Calculated properties

Formula & Space group & Case & Method & Remark & ⁹¹Zr isotropic hyperfine coupling constant [MHz] \\
\hline
monoclinic ZrO2 & P21/c & Ca on Zr's site next to Ta on Zr's site, charge 0, spin 1/2, about C1 symmetry, nucleus: Zr with 7 O at 2.07 to 2.22 Å, 2.22 Å from the atom with the most spin & PBEsol on HSE06 geometries & this charge is never the stable one; the isotropic part is numerically unsure by about 3 MHz; the isotropic part lacks core polarization & 7.63 \\
ordered Hf$_{0.5}$Zr$_{0.5}$O$_2$ & Pc & complex of H at an interstitial site and a La-on-Hf substitution (H$_\text{i}$–La$_\text{Hf}$), polar orthorhombic phase, Hf and Zr in alternate (001) planes, charge -1, spin 1/2, about C1 symmetry, nucleus: Zr with 7 O at 2.07 to 2.30 Å, with the most spin & HSE06 & hardly checked against measurements for such a metal; this charge is never the stable one; much of the isotropic part may be the PAW potential's error; the isotropic part is numerically unsure by about 3 MHz; the orbital term is left out, and may be large; the isotropic part lacks core polarization & 18.3 \\